a-InGaO (In:Ga = 1:5), Ga atom (with a share of the trapped electrons; neighbours O at 1.88, 1.91 and 1.93 Å; nearest metal In at 2.63 Å; 2.63 Å from the defect) at interstitial H (charge -1; as a hydroxyl; nearest metals Ga at 2.5 Å, Ga at 2.5 Å, Ga at 2.6 Å, Ga at 2.6 Å and Ga at 2.9 Å) / LAK on r²SCAN geometries (remark: such values missed their lab check; a learned potential made the glass; metals trap two of the electrons, and in HSE06 such forms are almost never as stable as charge +1; includes a lasting rearrangement of the glass) / quadrupole coupling C_Q of ⁷¹Ga -31.6 MHz / field-gradient asymmetry η 0.29
amorphous Ga-Zn oxide (Ga:Zn = 5:1), Ga atom (bonded to 5 O; to 4 O without the defect; 2.33 Å from the defect) at an O vacancy holding one H (charge +1; as H on metal; the missing O was bonded to 3 Ga; nearest metals Ga at 1.6 Å, Ga at 1.9 Å, Ga at 2.3 Å, Ga at 3.2 Å and Ga at 3.6 Å) / HSE06 on r²SCAN geometries (remark: such values missed their lab check; a learned potential made the glass; includes a lasting rearrangement of the glass) / quadrupole coupling C_Q of ⁷¹Ga 20.8 MHz
amorphous multicomponent oxide with In, Ga and Zn cations in a mole ratio of 2:3:1, Ga atom (bonded to 4 O; 3.96 Å from the defect) at an O vacancy (charge 0; the missing O was bonded to 1 In and 2 Ga; nearest metals Ga at 1.6 Å, In at 1.7 Å, Ga at 2.8 Å, Ga at 3.2 Å and Ga at 3.6 Å) / DFT-r2SCAN (remark: such values missed their lab check; a learned potential made the glass; includes a lasting rearrangement of the glass) / quadrupole coupling C_Q of ⁷¹Ga 21.0 MHz / field-gradient asymmetry η 0.39
amorphous Ga-Zn oxide (Ga:Zn = 2:1), Ga atom (bonded to 4 O; 3.31 Å from the defect) at interstitial H (charge -1; as H on metal; nearest metals Ga at 1.6 Å, Zn at 1.9 Å, Ga at 3.0 Å, Ga at 3.3 Å and Ga at 3.6 Å) / LAK on r²SCAN geometries (remark: such values missed their lab check; a learned potential made the glass; usually not the lowest form at this charge; includes a lasting rearrangement of the glass) / quadrupole coupling C_Q of ⁷¹Ga 20.1 MHz
glassy Ga2O3, Ga atom (bonded to 4 O; 3.13 Å from the defect) at an O vacancy with one H 2.1 Å away (charge -1; as H on metal; the missing O was bonded to 3 Ga; the metals nearest to the vacant site are Ga at 1.4 Å, Ga at 1.6 Å, Ga at 2.2 Å, Ga at 3.2 Å and Ga at 3.6 Å) / LAK on r²SCAN geometries (remark: such values missed their lab check; a learned potential made the glass; metals trap two of the electrons) / quadrupole coupling C_Q of ⁷¹Ga 30.5 MHz
a-InGaO (In:Ga = 1:2), Ga atom (bonded to 5 O at 1.88 to 1.99 Å), pristine structure from quench run 5 / DFT-r2SCAN (remark: such values missed their lab check; a learned potential made the glass) / quadrupole coupling C_Q of ⁷¹Ga 9.4 MHz / field-gradient asymmetry η 0.28